BeBrCl (Pbam)
functional: PBE+D3(BJ)
remark: without LO-TO splitting
ω_max(Γ): 654 cm^-1

Al3PAs2 (Imm2, orthorhombic), +2% strain along the [010] axis, no transverse cell relaxation
functional: DFT (PBEsol)
electron effective mass: 0.32 m_e

In2O (Pn-3m)
functional: DFT (r2SCAN)
lowest optical phonon frequency at Γ (imaginary shown as negative): -85.74 cm^-1

MoO2Br2, freestanding sheet, +0.5% equibiaxial in-plane strain
functional: optB88-vdW
valence band maximum below the vacuum level: 6.74 eV

Sn3HfTi2O9 (P4mm)
functional: RPBE
hole effective mass (harmonic mean over directions): 0.562 m_e

ZnCd3Se4 (I-42m), -1.6% uniaxial strain along [110]
functional: PBE+D3(BJ)
strain energy: 0.571 meV per atom
applied uniaxial stress (σ > 0 for tension): -0.500 GPa

Hf3Zr2O10 (R-3m)
functional: DFT (PBEsol)
mean atomic volume: 10.7 Å³/atom

cubic double perovskite Sr2GaSbO6
functional: DFT (PBEsol)
mean atomic volume: 12.2 Å³/atom